Q: What does LAK with a full core hole on r²SCAN geometries give for an O atom (of a hydroxyl; neighbours Ga at 1.83 Å (which has 4 O), Ga at 1.92 Å (5 O); H at 1.013 Å; 1.01 Å from the defect) at interstitial H (charge +1; as a hydroxyl; nearest metals Zn at 2.5 Å, Ga at 2.5 Å, Ga at 2.5 Å, Ga at 2.6 Å and Zn at 2.8 Å) in amorphous Ga-Zn mixed oxide with a molar Ga-to-Zn ratio of 1:1 (remark: such values missed their lab check; a learned potential made the glass; includes a lasting rearrangement of the glass)?
A: The O K-edge XANES onset shift (same atom, with defect minus without) is 1.21 eV and the shift of the intensity-weighted mean energy of the O K-edge absorption vs. the same atom with the defect absent is 0.99 eV.

Q: What does LAK with a full core hole on r²SCAN geometries give for an O atom (of a hydroxyl; neighbours Zn at 1.97 Å (which has 4 O), In at 2.12 Å (4 O), In at 2.49 Å (6 O); H at 0.975 Å; 0.97 Å from the defect) at interstitial H (charge +1; as a hydroxyl; nearest metals Zn at 2.4 Å, In at 2.6 Å, In at 2.9 Å, In at 3.1 Å and Ga at 3.2 Å) in amorphous InGaZnO4 of low density (5.24 g/cm³) (remark: such values missed their lab check; a learned potential made the glass)?
A: The O K-edge XANES onset shift (same atom, with defect minus without) is 2.81 eV and the shift of the intensity-weighted mean energy of the O K-edge absorption vs. the same atom with the defect absent is 0.72 eV.

Task: estimate the LAK with a full core hole on r²SCAN geometries result for an O atom (of a hydroxyl; neighbours Ga at 1.93 Å (which has 4 O), Zn at 2.07 Å (4 O), Zn at 2.31 Å (5 O); H at 0.969 Å; 0.97 Å from the defect) at interstitial H (charge +1; as a hydroxyl; nearest metals Ga at 2.5 Å, Zn at 2.6 Å, Zn at 2.9 Å, Zn at 2.9 Å and Zn at 3.0 Å) in amorphous Ga-Zn mixed oxide with a molar Ga-to-Zn ratio of 1:5 (remark: such values missed their lab check; a learned potential made the glass).
Answer: O K-edge XANES onset shift (same atom, with defect minus without) 1.53 eV and shift of the intensity-weighted mean energy of the O K-edge absorption vs. the same atom with the defect absent 0.98 eV

Q: What does LAK with a full core hole on r²SCAN geometries give for an O atom (neighbours Ga at 1.97 Å (which has 4 O), Ga at 1.99 Å (4 O), Zn at 2.11 Å (4 O), In at 2.30 Å (6 O); 2.21 Å from the defect) at an O vacancy (charge +2; the missing O was bonded to 1 In, 1 Ga and 1 Zn; nearest metals Ga at 2.1 Å, Zn at 2.1 Å, In at 2.3 Å, In at 3.7 Å and In at 3.8 Å) in amorphous phase of In-Ga-Zn-O with 2:1:1 cation stoichiometry (remark: such values missed their lab check; a learned potential made the glass)?
A: The O K-edge XANES onset shift (same atom, with defect minus without) is 0.26 eV and the shift of the intensity-weighted mean energy of the O K-edge absorption vs. the same atom with the defect absent is -0.03 eV.